{"formula": "In3O4F", "sg": "C2/m", "case": "start: HSE06", "xc": "derived from G0W0 from HSE06", "E_g(G0W0) − E_g(HSE06) [eV]": 0.66}
{"formula": "BaFMgSb", "sg": "P4/nmm", "case": "start: HSE06", "xc": "derived from G0W0 from HSE06", "E_g(G0W0) − E_g(HSE06) [eV]": 0.56}